DFT results

We ran DFT (r2SCAN) on a dilute solid solution of oxygen in HfNb₃C₄ (Pm-3m) and found that its E_sol(O_C) is -3.51 eV, its heat of solution of oxygen on the carbon sublattice at the solubility limit is 1.08 eV and its misfit volume of substitutional oxygen on the carbon sublattice is 1.0 Å3.